DFT results

crystal	functional	remark	result
Al3Sc (111)/rutile-structured SnO2 (110) interface	r2SCAN+rVV10 with HSE06 band edges	-	n-type Schottky barrier -0.53 eV
Y5Ge3 (0001) [P63/mcm]/SiO2 (101) [I-42d] interface	r2SCAN+rVV10 with HSE06 band edges	this method failed a lab check: a barrier's change between two metals on one substrate	n-type Schottky barrier 1.32 eV; p-type Schottky barrier 6.51 eV